First-principles data

Q: What does transition-state theory on optB88-vdW//r²SCAN+rVV10 (no better than guessing on published processes) give for the initial uptake of bis(tert-butylimido)bis(dimethylamido)molybdenum after the inhibitor 3-hexyne (100 Pa; a full layer wherever it stays) on pristine TiN(100) against an amorphous Al2O3 surface carrying 7.2 OH groups per nm² (precursor partial pressure 10 Pa) (remark: r2SCAN+rVV10 missed its lab check on sticking probabilities; first steps on ideal surfaces, not a film's selectivity; one patch of a glass that a learned potential made; the slab has a lower form; this approach missed its lab check on selectivity; uptake on TiN(100) is rough)?
A: The lg of the uptake rate on TiN(100) relative to that on Al2O3, at 150 °C is -27.7 and the lg of the uptake rate on TiN(100) relative to that on Al2O3, at 250 °C is -25.1.